Computed values

amorphous InGaZnO4 of low density (5.24 g/cm³), Ga atom (bonded to 4 O; 2.41 Å from the defect) at interstitial H (charge -1; as a hydroxyl; nearest metals Ga at 2.4 Å, Zn at 2.5 Å, Ga at 2.6 Å, Zn at 2.6 Å and Zn at 3.0 Å) | LAK on r2SCAN geometries (remark: such values missed their lab check; a learned potential made the glass; metals trap two of the electrons, and in HSE06 such forms are almost never as stable as charge +1; includes a lasting rearrangement of the glass) | C_Q(⁷¹Ga) 36.2 MHz
Ga$_2$O$_3$ (amorphous), Ga atom (bonded to 4 O; 3.69 Å from the defect) at an O vacancy holding one H (charge -1; as H on metal; the missing O was bonded to 3 Ga; nearest metals Ga at 1.1 Å, Ga at 1.6 Å, Ga at 2.5 Å, Ga at 3.1 Å and Ga at 3.4 Å) | LAK on r2SCAN geometries (remark: such values missed their lab check; a learned potential made the glass; metals trap two of the electrons, and in HSE06 such forms are almost never as stable as charge +1) | C_Q(⁷¹Ga) 31.8 MHz
amorphous In-Ga-Zn-O (In:Ga:Zn = 2:2:1), Ga atom (bonded to 4 O; 3.61 Å from the defect) at interstitial H (charge -1; as H on metal; nearest metals In at 1.8 Å, In at 2.1 Å, Ga at 3.3 Å, Zn at 3.4 Å and In at 3.6 Å) | r²SCAN (remark: such values missed their lab check; a learned potential made the glass; usually not the lowest form at this charge; the sign means little, as η is near 1) | C_Q(⁷¹Ga) -13.9 MHz | quadrupolar asymmetry 0.99
a-GaZnO (Ga:Zn = 5:1), Ga atom (bonded to 5 O; 3.75 Å from the defect) at an O vacancy (charge 0; the missing O was bonded to 2 Ga and 1 Zn; nearest metals Ga at 1.6 Å, Ga at 1.8 Å, Zn at 2.5 Å, Ga at 3.0 Å and Ga at 3.3 Å) | HSE06 on r2SCAN geometries (remark: such values missed their lab check; a learned potential made the glass) | C_Q(⁷¹Ga) -16.6 MHz